First-principles data

| Crystal | Case | Method | Remark | Result |
|---|---|---|---|---|
| superlattice of alternating rutile TiO₂ and GeO₂ layers in the (100) orientation | 7/1 cation-layer period, stress-free, P2/m symmetry, axes of the parent rutile cell | LDA | not checked against measurements | a 4.539 angstrom; cell length b 4.533 angstrom; unit-cell dimension c 2.909 angstrom; V_f.u. 29.93 Å3; maximum lattice angle deviation from 90° 0.1 deg |
| nonpolar layered hexagonal GaN in which the layers are held flat and scandium substitutes for 16.7% of all cations while occupying only alternate basal layers | relaxed lattice, Ga₄₀Sc₈N₄₈ simulation cell | LDA | - | lattice constant a 3.358 angstrom; cell length c 4.543 angstrom |
| ZrO₂:(Sc,Ta) in the polar Pca2₁ phase, on 6.25% and 6.25% of cation sites respectively | stress-free, Zr₂₈Sc₂Ta₂O₆₄ SQS supercell, one configuration | r2SCAN | not checked against measurements | lattice constant a 5.274 angstrom; b-axis length 5.055 angstrom; cell length c 5.084 angstrom |
| Al,Y-codoped polar orthorhombic (Pca2_1) ZrO₂ with Al on 6.25% and Y on 6.25% of the cation sites and compensating vacancies on 3.12% of the O sites | stress-free, Zr₂₈Al₂Y₂O₆₂ SQS supercell, one configuration | PBEsol | not checked against measurements; a more distorted form of the stress-free polar phase is lower | lattice constant a 5.263 angstrom; b-axis length 5.062 angstrom; cell length c 5.077 angstrom |